Computed values

When the reaction SiMe3(OMe) → SiMe3* + OMe* (with further changes of bonds; SiMe3(OMe) = methoxytrimethylsilane) on amorphous HfO2 with 6.7 OH per nm² (1.19 nm² cell, gas at 10 Pa) is calculated with transition-state theory on r2SCAN+rVV10 (remark: this method missed its lab check on sticking probabilities; a lower path may exist; one patch of a glass that a learned potential made; other bonds change too; the product can fall back, so it assumes a further step that takes 1 s; with estimated vibrations), the log₁₀ of the net reaction rate per surface site (s⁻¹) at 150 °C, side reactions ignored is -4.9, the log₁₀ of the net reaction rate per surface site (s⁻¹) at 250 °C, side reactions ignored is -4.6, the log₁₀ of the net reaction rate per surface site (s⁻¹) at 350 °C, side reactions ignored is -5.0 and the log₁₀ of the net reaction rate per surface site (s⁻¹) at 450 °C, side reactions ignored is -6.5. We ran transition-state theory on optB88-vdW//r2SCAN+rVV10 on the reaction [C2H3O2]* + MoOCl4 → Cl* + [C2H3O2]MoOCl3* at a full inhibitor layer of acetic acid (bound by AcOH + OH* → C2H3O2* + H2O; 5.4 per nm²) on a-Al₂O₃ with an OH site density of 7.2 sites/nm² (1.11 nm² surface unit cell, gas-phase pressure of 10 Pa) (remark: not checked against measurements; an unconfirmed saddle; one patch of a glass that a learned potential made; other bonds change too; the product can fall back, so it assumes a further step that takes 1 s; the reference layer relaxed to a lower form; the slab has a lower form; with estimated vibrations) and found that its log₁₀ of the net reaction rate per surface site (s⁻¹) at 250 °C, side reactions ignored is -17.1, its log₁₀ of the net reaction rate per surface site (s⁻¹) at 400 °C, side reactions ignored is -16.3 and its log₁₀ of the net reaction rate per surface site (s⁻¹) at 550 °C, side reactions ignored is -15.8. When the reaction C2H5O* → C2H4 + O* + H* at a full inhibitor layer of ethanol (bound by EtOH + OH* → C2H5O* + H2O; 4.5 per nm²) on hydroxylated m-ZrO₂(1̄11) with 4.5 × 10¹⁴ bridging OH/cm² (simulation cell cross-section 1.33 nm²) is calculated with transition-state theory on optB88-vdW//r2SCAN+rVV10 (remark: r2SCAN+rVV10 missed its lab check on layers' densities and losses), the log₁₀ of the net reaction rate per surface site (s⁻¹) at 150 °C, side reactions ignored is -7.0, the log₁₀ of the net reaction rate per surface site (s⁻¹) at 250 °C, side reactions ignored is -3.2, the log₁₀ of the net reaction rate per surface site (s⁻¹) at 350 °C, side reactions ignored is -0.6 and the log₁₀ of the net reaction rate per surface site (s⁻¹) at 450 °C, side reactions ignored is 1.2. When the reaction [C4H9O3P]H* + HfCl4 → [C4H9O3P]HfCl3* + HCl at a full inhibitor layer of butylphosphonic acid (bound by BuPO3H2 + OH* → PC4H10O3* + H2O; 5.6 per nm²) on Cu₂O(100) model of the Cu native oxide, with 5.6 bridging OH sites per nm² (1.43 nm² surface unit cell, gas-phase pressure of 10 Pa) is calculated with transition-state theory on HSE06-D3(BJ)//r2SCAN+rVV10 (remark: not checked against measurements; from a constrained structure, not a true saddle; the final products' energy is unknown; with estimated vibrations), the log₁₀ of the net reaction rate per surface site (s⁻¹) at 150 °C, side reactions ignored is -48.8, the log₁₀ of the net reaction rate per surface site (s⁻¹) at 250 °C, side reactions ignored is -39.5 and the log₁₀ of the net reaction rate per surface site (s⁻¹) at 350 °C, side reactions ignored is -33.2. We ran transition-state theory on r2SCAN+rVV10 on the reaction O-H* + Mo(C6H6)2 → O-Mo(C6H6)(C6H6·H)* at a full inhibitor layer of acetic acid (bound by AcOH + OH* → C2H3O2* + H2O; 3.4 per nm²), less one molecule per cell, on a-SiO₂ with an OH site density of 4.1 sites/nm² (1.45 nm² surface unit cell, gas-phase pressure of 10 Pa) (remark: not checked against measurements; a spectator ligand has slipped on or left its metal; a structure isn't fully relaxed; an unconfirmed saddle; one patch of a glass that a learned potential made; the product can fall back, so it assumes a further step that takes 1 s; the slab has a lower form; with estimated vibrations) and found that its log₁₀ of the net reaction rate per surface site (s⁻¹) at 150 °C, side reactions ignored is -19.3, its log₁₀ of the net reaction rate per surface site (s⁻¹) at 250 °C, side reactions ignored is -18.3 and its log₁₀ of the net reaction rate per surface site (s⁻¹) at 350 °C, side reactions ignored is -17.6. When the reaction HfCl4 → HfCl3* + Cl* at a full inhibitor layer of iodoethane (bound by EtI → C2H4* + I* + ½ H2; 2.5 per nm²), less one molecule per cell, on clean Ru(0001) surface (1.57 nm² surface unit cell, gas-phase pressure of 10 Pa) is calculated with transition-state theory on rev-vdW-DF2//r2SCAN+rVV10 (remark: not checked against measurements; from a constrained structure, not a true saddle; the product can fall back, so it assumes a further step that takes 1 s; with estimated vibrations), the log₁₀ of the net reaction rate per surface site (s⁻¹) at 150 °C, side reactions ignored is -0.7, the log₁₀ of the net reaction rate per surface site (s⁻¹) at 250 °C, side reactions ignored is -0.5 and the log₁₀ of the net reaction rate per surface site (s⁻¹) at 350 °C, side reactions ignored is -0.3. When the reaction Ge2H6 → GeH3* + GeH3* on clean Si(100)-p(2×2) with buckled dimers (1.18 nm² surface unit cell, gas-phase pressure of 10 Pa) is calculated with transition-state theory on r2SCAN+rVV10 (remark: this method missed its lab check on sticking probabilities; a lower path may exist; other bonds change too; with estimated vibrations), the log₁₀ of the net reaction rate per surface site (s⁻¹) at 150 °C, side reactions ignored is 0.5, the log₁₀ of the net reaction rate per surface site (s⁻¹) at 250 °C, side reactions ignored is 0.8, the log₁₀ of the net reaction rate per surface site (s⁻¹) at 350 °C, side reactions ignored is 1.0 and the log₁₀ of the net reaction rate per surface site (s⁻¹) at 450 °C, side reactions ignored is 1.2. We ran transition-state theory on HSE06-D3(BJ)//r2SCAN+rVV10 on the reaction N-H* + CoCp(CO)2 → N-Co(CO)2* + CpH (CoCp(CO)2 = dicarbonyl(cyclopentadienyl)cobalt) on a-Si₃N₄ with 4.3 NH₂/nm² and 4.3 NH/nm² (1.16 nm² surface unit cell, gas-phase pressure of 10 Pa) (remark: r2SCAN+rVV10 missed its lab check on sticking probabilities; its edge-sharing tetrahedra may be unusually reactive; one patch of a glass that a learned potential made; the slab has a lower form; with estimated vibrations) and found that its log₁₀ of the net reaction rate per surface site (s⁻¹) at 150 °C, side reactions ignored is -13.2, its log₁₀ of the net reaction rate per surface site (s⁻¹) at 250 °C, side reactions ignored is -11.1, its log₁₀ of the net reaction rate per surface site (s⁻¹) at 350 °C, side reactions ignored is -9.7 and its log₁₀ of the net reaction rate per surface site (s⁻¹) at 450 °C, side reactions ignored is -8.7. We ran transition-state theory on r2SCAN+rVV10 on the reaction MoCl5 → MoCl4* + Cl* at a full inhibitor layer of trimethylamine (bound by NMe3 → C3H8N* + ½ H2; 3.3 per nm²) on clean Mo(110) surface (1.54 nm² surface unit cell, gas-phase pressure of 10 Pa) (remark: not checked against measurements; the inhibitors move aside, over an unknown barrier; the product can fall back, so it assumes a further step that takes 1 s; with estimated vibrations) and found that its log₁₀ of the net reaction rate per surface site (s⁻¹) at 250 °C, side reactions ignored is 1.8, its log₁₀ of the net reaction rate per surface site (s⁻¹) at 400 °C, side reactions ignored is 1.4 and its log₁₀ of the net reaction rate per surface site (s⁻¹) at 550 °C, side reactions ignored is 1.2. We ran transition-state theory on rev-vdW-DF2//r2SCAN+rVV10 on the reaction Mo(CO)6 → Mo(CO)5* + CO* at a full inhibitor layer of pyrrole (bound by pyrrole → C4H4N* + ½ H2; 4.7 per nm²) on clean W(110) surface (1.48 nm² surface unit cell, gas-phase pressure of 10 Pa) (remark: not checked against measurements; an unconfirmed saddle; the inhibitors move aside, over an unknown barrier; with estimated vibrations) and found that its log₁₀ of the net reaction rate per surface site (s⁻¹) at 150 °C, side reactions ignored is -16.7, its log₁₀ of the net reaction rate per surface site (s⁻¹) at 250 °C, side reactions ignored is -14.0 and its log₁₀ of the net reaction rate per surface site (s⁻¹) at 350 °C, side reactions ignored is -12.2. When the reaction O-H* + Hf(NMe2)4 → O-Hf(NMe2)3* + HNMe2 (Hf(NMe2)4 = tetrakis(dimethylamido)hafnium) at a full inhibitor layer of ethanol (bound by EtOH + OH* → C2H5O* + H2O; 4.7 per nm²), less one molecule per cell, on a-Ta₂O₅ with an OH site density of 4.7 sites/nm² (1.27 nm² surface unit cell, gas-phase pressure of 10 Pa) is calculated with transition-state theory on r2SCAN+rVV10 (remark: not checked against measurements; an upper limit; one patch of a glass that a learned potential made; the slab has a lower form; with estimated vibrations), the log₁₀ of the net reaction rate per surface site (s⁻¹) at 150 °C, side reactions ignored is 4.1, the log₁₀ of the net reaction rate per surface site (s⁻¹) at 250 °C, side reactions ignored is 4.1 and the log₁₀ of the net reaction rate per surface site (s⁻¹) at 350 °C, side reactions ignored is 4.0. We ran transition-state theory on r2SCAN+rVV10 on the reaction O-[C6H11]* + MoCl5 → O-MoCl4* + [C6H11]Cl at a full inhibitor layer of 3-hexyne (bound by hexyne + H* → C6H11*; 2.7 per nm²), less one molecule per cell, on amorphous MoO3 with 4.1 OH per nm² (a model of molybdenum's native oxide) (1.46 nm² cell, gas at 10 Pa) (remark: not checked against measurements; a structure isn't fully relaxed; from a constrained structure, not a true saddle; one patch of a glass that a learned potential made; with estimated vibrations) and found that its log₁₀ of the net reaction rate per surface site (s⁻¹) at 250 °C, side reactions ignored is -14.2, its log₁₀ of the net reaction rate per surface site (s⁻¹) at 400 °C, side reactions ignored is -11.4 and its log₁₀ of the net reaction rate per surface site (s⁻¹) at 550 °C, side reactions ignored is -9.6. When the reaction Mo(C6H6)2 → Mo(C6H6)* + C6H6 on AlN(0001) with a mixed 3:1 NH₂:NH₃ termination, one group on every top Al atom (1.00 nm² surface unit cell, gas-phase pressure of 10 Pa) is calculated with transition-state theory on HSE06-D3(BJ)//r2SCAN+rVV10 (remark: r2SCAN+rVV10 missed its lab check on sticking probabilities; a lower path may exist; a structure isn't fully relaxed; an upper limit; from a constrained structure, not a true saddle; its electronic state is in doubt; the polar slab has an unscreened field; with estimated vibrations), the log₁₀ of the net reaction rate per surface site (s⁻¹) at 150 °C, side reactions ignored is -22.2, the log₁₀ of the net reaction rate per surface site (s⁻¹) at 250 °C, side reactions ignored is -18.0, the log₁₀ of the net reaction rate per surface site (s⁻¹) at 350 °C, side reactions ignored is -15.2 and the log₁₀ of the net reaction rate per surface site (s⁻¹) at 450 °C, side reactions ignored is -13.1. We ran transition-state theory on rev-vdW-DF2//r2SCAN+rVV10 on the reaction Hf(NMe2)4 → C8H23HfN4* + H* (by C-H scission, on the surface's metal atoms; Hf(NMe2)4 = tetrakis(dimethylamido)hafnium) at a full inhibitor layer of butylphosphonic acid (bound by BuPO3H2 → PC4H10O3* + ½ H2; 5.6 per nm²) on bare TiN(100) slab (1.78 nm² surface unit cell, gas-phase pressure of 10 Pa) (remark: not checked against measurements; a surface atom is drawn up, over an unknown barrier; from a constrained structure, not a true saddle; its electronic state is in doubt; the final products' energy is unknown; with estimated vibrations) and found that its log₁₀ of the net reaction rate per surface site (s⁻¹) at 150 °C, side reactions ignored is -117.9, its log₁₀ of the net reaction rate per surface site (s⁻¹) at 250 °C, side reactions ignored is -96.8 and its log₁₀ of the net reaction rate per surface site (s⁻¹) at 350 °C, side reactions ignored is -82.5. When the reaction C3H9OSi* + H* → C3H10OSi at a full inhibitor layer of (dimethylamino)trimethylsilane (bound by SiMe3(NMe2) + H* → SiC3H9* + C2H7N; 2.7 per nm²) on amorphous WO₃ with 4.1 OH/nm² (model of the native oxide on W) (simulation cell cross-section 1.46 nm²) is calculated with transition-state theory on ωB97M-V//r2SCAN+rVV10 (remark: r2SCAN+rVV10 missed its lab check on layers' densities and losses; no saddle was found; one patch of a glass that a learned potential made; the loss may only thin the layer), the log₁₀ of the net reaction rate per surface site (s⁻¹) at 150 °C, side reactions ignored is -14.1, the log₁₀ of the net reaction rate per surface site (s⁻¹) at 250 °C, side reactions ignored is -7.7, the log₁₀ of the net reaction rate per surface site (s⁻¹) at 350 °C, side reactions ignored is -3.4 and the log₁₀ of the net reaction rate per surface site (s⁻¹) at 450 °C, side reactions ignored is -0.3. When the reaction Ge-H* + aniline → Ge-NHPh* + H2 on Si0.5Ge0.5(100), with OH on each dimer's Si and H on its Ge, on alternate sides of the row (1.22 nm² cell, gas at 10 Pa) is calculated with transition-state theory on r2SCAN+rVV10 (remark: this method missed its lab check on sticking probabilities; one random arrangement of the alloy; with estimated vibrations), the log₁₀ of the net reaction rate per surface site (s⁻¹) at 150 °C, side reactions ignored is -13.6, the log₁₀ of the net reaction rate per surface site (s⁻¹) at 250 °C, side reactions ignored is -11.2, the log₁₀ of the net reaction rate per surface site (s⁻¹) at 350 °C, side reactions ignored is -9.6 and the log₁₀ of the net reaction rate per surface site (s⁻¹) at 450 °C, side reactions ignored is -8.5. When the reaction O-H* + SiMe3(NMe2) → O-SiMe3* + HNMe2 (SiMe3(NMe2) = (dimethylamino)trimethylsilane) on hydroxylated hexagonal La2O3(0001), with 10.0 OH per nm² (1.20 nm² cell, gas at 10 Pa) is calculated with transition-state theory on HSE06-D3(BJ)//r2SCAN+rVV10 (remark: r2SCAN+rVV10 missed its lab check on sticking probabilities; the slab has a lower form; the surface has many forms, and lower ones may exist), the log₁₀ of the net reaction rate per surface site (s⁻¹) at 150 °C, side reactions ignored is -4.1, the log₁₀ of the net reaction rate per surface site (s⁻¹) at 250 °C, side reactions ignored is -3.9, the log₁₀ of the net reaction rate per surface site (s⁻¹) at 350 °C, side reactions ignored is -3.8 and the log₁₀ of the net reaction rate per surface site (s⁻¹) at 450 °C, side reactions ignored is -3.7. When the reaction Ru(EtCp)2 → C14H17Ru* + H* (by C-H scission; Ru(EtCp)2 = bis(ethylcyclopentadienyl)ruthenium) at a full inhibitor layer of bis(dimethylamino)dimethylsilane (bound by SiMe2(NMe2)2 → SiC6H17N2* + ½ H2; 0.7 per nm²) on clean Co(0001) surface (1.47 nm² surface unit cell, gas-phase pressure of 10 Pa) is calculated with transition-state theory on r2SCAN+rVV10 (remark: not checked against measurements; no path to this product was searched; the inhibitors move aside, over an unknown barrier; with estimated vibrations), the log₁₀ of the net reaction rate per surface site (s⁻¹) at 150 °C, side reactions ignored is 4.2, the log₁₀ of the net reaction rate per surface site (s⁻¹) at 250 °C, side reactions ignored is 4.1 and the log₁₀ of the net reaction rate per surface site (s⁻¹) at 350 °C, side reactions ignored is 4.1.